Simulation summary

SeTe (No. 19), (100) surface, 9.5 Å thick film | GGA-PBEsol | theoretical lowest direct bandgap 0.591 eV; vs observed: bulk Se0.5Te0.5 (alloy, P3121): optical gap = 0.75 eV (approximate, nominal composition, optical absorption)
AuPd3Sb6Sn2 (No. 148), (0001) surface, 3.8 Å thick film | N12 | N(E) within ~0.2 eV of EF 0.427 states/eV per atom
Hf2S8SnTi (No. 156), neutral Sn antisite on the Hf site (Sn(Hf)) (site 2 of 2), 36-atom supercell | r²SCAN+D3(BJ) | theoretical max. energy gap near EF 0.700 eV | theoretical gap between the highest occupied and lowest unoccupied levels 0.700 eV
SiTe (No. 5), two-dimensional (2D) nanosheet, thickness 1 layer | MS1 | EA 3.36 eV